Calculated properties

formula & symmetry & system & method & remark & result & experimental value \\
\hline
C4H14Cl2CoN2O6 & P2_1/c & - & r2SCAN & doubtful & hole effective mass (harmonic mean over directions) 6.130 m_0 & - \\
RuNb3 & P2_1/m & cell parameters taken from RuMo3 & r2SCAN & - & N(E) within ~0.2 eV of E_F 1.042 states/eV per atom & - \\
Ta2Ag9Ni & I4/mmm & I4/mmm site ordering, fraction of unlike pairs = 67% & HSE06 & - & net magnetic moment μ 0.34 μ_B/atom & - \\
PbSnBeSe3 & P2_1/m & - & HSE06 & - & formation energy per atom -0.55 eV per atom & - \\
C3I3N3 & R-3c & - & rVV10 & doubtful & hole effective mass (harmonic mean over directions) 1.385 m_0 & - \\
MgHgZn2Te4 & Amm2 & (010)-plane biaxial strain: -2% & r2SCAN & - & volume 30.8 Å³/atom & - \\
ZnSc2SnN4 & Pm & - & PBEsol & - & volume 13.8 Å³/atom & - \\
Au8Ag3 & C2/m & - & PET-MAD-S 1.6 (machine-learned potential) & - & compression modulus 114 GPa & - \\
VCo3 & Pm-3m & (001) biaxial strain, ε_∥ = +2.4%, ε_⊥ = 0 & PBEsol & - & N(E) within ~0.2 eV of E_F 0.905 states/eV per atom; mean carrier speed at the Fermi energy 2.635 10⁵ m/s; E_strain 22.41 meV per atom; avg. in-plane stress (+ = tension) 13.52 GPa & - \\
Mn4GaC2As & P-6m2 & pressure: 1.5 GPa & SCAN & - & net magnetic moment μ 1.10 μ_B/atom & - \\
NaSbO3 & Cmcm & - & r2SCAN & - & calculated smallest valence-to-conduction band gap at the same k-point 1.607 eV & NaSbO3 (ilmenite, R-3): band gap = 3.6 eV \\
La2Hf2O7 & C2/m & - & MACE-MPA-0 (machine-learned potential) & - & isotropic shear modulus μ (Hill approximation) 25.70 GPa; aggregate Young's modulus Y (VRH) 70.71 GPa; VRH Poisson's ratio 0.376; aggregate compressional wave velocity V_P 4.584 km/s; S-wave velocity of the polycrystalline material 2.046 km/s; Debye temperature Θ_D from the average sound velocity 260.5 K & - \\